DFT results

Mn$_3$O$_5$F [No. 10] was studied in r²SCAN+U, where its mean Bader basin volume (Mn) equals 7.0 Å³, its mean Bader basin volume (O) equals 11.3 Å³ and its mean Bader basin volume (F) equals 11.0 Å³.
Within r²SCAN+rVV10, C$_{13}$HF$_9$N$_2$ [No. 2] is found to have a mean Bader basin volume (C) of 8.0 Å³, a mean Bader basin volume (H) of 2.5 Å³, a mean Bader basin volume (N) of 12.5 Å³ and a mean Bader basin volume (F) of 15.2 Å³.
Pt5AlSi [P4/mmm] was studied in r2SCAN, where its mean Bader basin volume (Pt) equals 18.6 Å³, its mean Bader basin volume (Al) equals 5.2 Å³ and its mean Bader basin volume (Si) equals 7.4 Å³.
Within r2SCAN, Sc$_3$Au$_4$ [No. 139] is found to have a mean Bader basin volume (Sc) of 11.9 Å³ and a mean Bader basin volume (Au) of 24.8 Å³.
K$_3$LiCe$_3$S$_8$ [No. 166] was studied in r²SCAN+rVV10, where its mean Bader basin volume (K) equals 21.7 Å³, its mean Bader basin volume (Li) equals 4.2 Å³, its mean Bader basin volume (Ce) equals 18.5 Å³ and its mean Bader basin volume (S) equals 35.0 Å³.
AgPdInO4 [Imma] was studied in r2SCAN, where its mean Bader basin volume (Ag) equals 20.1 Å³, its mean Bader basin volume (Pd) equals 11.4 Å³, its mean Bader basin volume (In) equals 12.2 Å³ and its mean Bader basin volume (O) equals 12.1 Å³.
calcium disilicide (CaSi$_2$) [No. 186] was studied in r2SCAN, where its mean Bader basin volume (Ca) equals 14.6 Å³ and its mean Bader basin volume (Si) equals 25.6 Å³.
BaSrPdO$_4$ [No. 107] was studied in r2SCAN, where its mean Bader basin volume (Ba) equals 22.5 Å³, its mean Bader basin volume (Sr) equals 16.7 Å³, its mean Bader basin volume (Pd) equals 10.7 Å³ and its mean Bader basin volume (O) equals 13.2 Å³.